First-principles data

corundum (Al2O3), point defect Te_O, in the q = 0 charge state | r2SCAN | Bader charge of Al (mean over 2 atoms 4.5 Å from the defect's centre) 2.50 e